zinc-blende GeC
functional: PET-OMAD-S (machine-learned potential)
shear modulus (VRH average): 141.3 GPa
Young's modulus (Voigt–Reuss–Hill average): 335.0 GPa
stiffness matrix element C11: 310.6 GPa
stiffness matrix element C12: 111.1 GPa
stiffness matrix element C44: 178.3 GPa
highest Γ-point phonon frequency of the simulation cell: 744.6 cm-1

Al4N3P (P-43m)
functional: PET-MAD-S 1.6 (machine-learned potential)
shear modulus (VRH average): 101.1 GPa
Young's modulus (Voigt–Reuss–Hill average): 252.9 GPa
stiffness matrix element C11: 256.0 GPa
stiffness matrix element C12: 125.6 GPa
stiffness matrix element C44: 135.6 GPa
isotropic Poisson ratio (VRH): 0.251

TlAgSSe (I2_12_12_1)
functional: PET-OMat-S (machine-learned potential)
shear modulus (VRH average): 13.09 GPa
Young's modulus (Voigt–Reuss–Hill average): 35.65 GPa
isotropic Poisson ratio (VRH): 0.362
longitudinal wave velocity of the polycrystalline aggregate: 3.118 km/s
polycrystalline transverse sound velocity: 1.451 km/s
Debye temperature from elastic constants: 159.7 K

BiCdLi (F-43m)
functional: PET-OMAD-S (machine-learned potential)
shear modulus (VRH average): 17.67 GPa
Young's modulus (Voigt–Reuss–Hill average): 45.81 GPa
stiffness matrix element C11: 53.77 GPa
stiffness matrix element C12: 29.37 GPa
stiffness matrix element C44: 22.65 GPa
isotropic Poisson ratio (VRH): 0.296

Bi2BaO6 (P-31m)
functional: DFT-PBEsol
shear modulus (VRH average): 30.76 GPa
Young's modulus (Voigt–Reuss–Hill average): 81.18 GPa
stiffness matrix element C11: 153.8 GPa
stiffness matrix element C12: 83.88 GPa
stiffness matrix element C13: 44.58 GPa

YMn2Cd (R3m)
functional: MACE-MPA-0 (machine-learned potential)
shear modulus (VRH average): 32.24 GPa
Young's modulus (Voigt–Reuss–Hill average): 84.00 GPa
stiffness matrix element C11: 112.8 GPa
stiffness matrix element C12: 54.31 GPa
stiffness matrix element C13: 55.05 GPa
stiffness matrix element C33: 88.49 GPa

In2B2PSbAs2 (Pm)
functional: DFT-PBEsol
remark: doubtful: the k-mesh, or the interpolation on it, may be too coarse
shear modulus (VRH average): 12.38 GPa
Young's modulus (Voigt–Reuss–Hill average): 35.19 GPa

Pt2NaTe3 (R-3m)
functional: DFT-PBEsol
shear modulus (VRH average): 8.49 GPa
Young's modulus (Voigt–Reuss–Hill average): 23.22 GPa
stiffness matrix element C11: 76.59 GPa
stiffness matrix element C12: 25.70 GPa
stiffness matrix element C13: 17.67 GPa
stiffness matrix element C33: 26.31 GPa

ordered Rb0.5K0.5TlCl2 (P2/m)
functional: DFT-PBEsol
shear modulus (VRH average): 8.40 GPa
Young's modulus (Voigt–Reuss–Hill average): 22.14 GPa
isotropic Poisson ratio (VRH): 0.317
longitudinal wave velocity of the polycrystalline aggregate: 2.690 km/s
polycrystalline transverse sound velocity: 1.392 km/s
Debye temperature from elastic constants: 145.7 K

CdCuAgSiSe4 (I-4)
functional: PET-OMat-S (machine-learned potential)
shear modulus (VRH average): 19.80 GPa
Young's modulus (Voigt–Reuss–Hill average): 52.95 GPa
stiffness matrix element C11: 72.02 GPa
stiffness matrix element C12: 48.29 GPa
stiffness matrix element C13: 44.87 GPa
stiffness matrix element C33: 68.44 GPa

TaW3Rh2 (Cmmm)
functional: PET-OMat-S (machine-learned potential)
shear modulus (VRH average): 69.03 GPa
Young's modulus (Voigt–Reuss–Hill average): 190.4 GPa
isotropic Poisson ratio (VRH): 0.379
longitudinal wave velocity of the polycrystalline aggregate: 4.637 km/s
polycrystalline transverse sound velocity: 2.045 km/s
Debye temperature from elastic constants: 274.3 K

AuRb2Br (R-3m)
functional: DFT-PBEsol
shear modulus (VRH average): 5.89 GPa
Young's modulus (Voigt–Reuss–Hill average): 15.27 GPa
stiffness matrix element C11: 19.77 GPa
stiffness matrix element C12: 6.78 GPa
stiffness matrix element C13: 10.39 GPa

Mo2WTaN4 (P-3m1)
functional: SevenNet-0 (machine-learned potential)
shear modulus (VRH average): 111.8 GPa
Young's modulus (Voigt–Reuss–Hill average): 304.6 GPa
stiffness matrix element C11: 502.6 GPa
stiffness matrix element C12: 315.8 GPa
stiffness matrix element C13: 229.8 GPa
stiffness matrix element C33: 805.1 GPa

InAgCl3Br (P1)
functional: DFT (LDA)
shear modulus (VRH average): 3.44 GPa
Young's modulus (Voigt–Reuss–Hill average): 9.57 GPa
isotropic Poisson ratio (VRH): 0.391
longitudinal wave velocity of the polycrystalline aggregate: 2.143 km/s
polycrystalline transverse sound velocity: 0.907 km/s

AgCo2Hf (P4/mmm)
functional: PET-OMat-S (machine-learned potential)
shear modulus (VRH average): 76.86 GPa
Young's modulus (Voigt–Reuss–Hill average): 198.5 GPa
stiffness matrix element C11: 231.6 GPa
stiffness matrix element C12: 100.8 GPa
stiffness matrix element C13: 134.2 GPa
stiffness matrix element C33: 229.9 GPa

PtLaSiN (P4/nmm)
functional: PET-OMat-S (machine-learned potential)
shear modulus (VRH average): 54.32 GPa
Young's modulus (Voigt–Reuss–Hill average): 144.3 GPa
stiffness matrix element C11: 170.9 GPa
stiffness matrix element C12: 104.4 GPa
stiffness matrix element C13: 118.2 GPa
stiffness matrix element C33: 277.0 GPa

CsAgSe (P63/mmc)
functional: PET-MAD-S 1.6 (machine-learned potential)
shear modulus (VRH average): 15.98 GPa
Young's modulus (Voigt–Reuss–Hill average): 40.54 GPa
stiffness matrix element C11: 64.19 GPa
stiffness matrix element C12: 25.06 GPa
stiffness matrix element C13: 15.33 GPa
stiffness matrix element C33: 36.45 GPa

Al3MoTi4 (I4/mmm)
functional: PET-OMat-S (machine-learned potential)
shear modulus (VRH average): 38.92 GPa
Young's modulus (Voigt–Reuss–Hill average): 105.9 GPa
stiffness matrix element C11: 215.0 GPa
stiffness matrix element C12: 42.24 GPa
stiffness matrix element C13: 119.9 GPa
stiffness matrix element C33: 138.5 GPa

Co2MnAl (P4/mmm)
functional: DFT-HSE06
remark: doubtful
shear modulus (VRH average): 75.05 GPa
Young's modulus (Voigt–Reuss–Hill average): 182.2 GPa
stiffness matrix element C11: 199.0 GPa
stiffness matrix element C12: 14.76 GPa
stiffness matrix element C13: 92.95 GPa
stiffness matrix element C33: 168.8 GPa

CsNaSn2Cl6 (R3)
functional: PET-MAD-S 1.6 (machine-learned potential)
shear modulus (VRH average): 2.50 GPa
Young's modulus (Voigt–Reuss–Hill average): 6.84 GPa
stiffness matrix element C11: 13.39 GPa
stiffness matrix element C12: 8.98 GPa
stiffness matrix element C13: 6.72 GPa
stiffness matrix element C33: 8.93 GPa

Cd6S5Te (P3m1)
functional: Stillinger-Weber (force field)
shear modulus (VRH average): 35.88 GPa
Young's modulus (Voigt–Reuss–Hill average): 89.48 GPa
stiffness matrix element C11: 109.3 GPa
stiffness matrix element C12: 36.32 GPa
stiffness matrix element C13: 31.72 GPa
stiffness matrix element C33: 112.2 GPa

Sc2AlN3 (P-3m1)
functional: PET-OMAD-S (machine-learned potential)
shear modulus (VRH average): 148.1 GPa
Young's modulus (Voigt–Reuss–Hill average): 363.2 GPa
stiffness matrix element C11: 435.6 GPa
stiffness matrix element C12: 121.9 GPa
stiffness matrix element C13: 104.6 GPa
stiffness matrix element C33: 458.3 GPa

MoWHfTa (F-43m)
functional: PET-OMat-S (machine-learned potential)
shear modulus (VRH average): 42.38 GPa
Young's modulus (Voigt–Reuss–Hill average): 118.4 GPa
stiffness matrix element C11: 273.2 GPa
stiffness matrix element C12: 150.9 GPa
stiffness matrix element C44: 33.04 GPa
isotropic Poisson ratio (VRH): 0.397

ordered Sc0.4Al0.6N (Imm2)
functional: DFT-PBEsol
shear modulus (VRH average): 67.31 GPa
Young's modulus (Voigt–Reuss–Hill average): 178.2 GPa
isotropic Poisson ratio (VRH): 0.324
longitudinal wave velocity of the polycrystalline aggregate: 8.738 km/s
polycrystalline transverse sound velocity: 4.463 km/s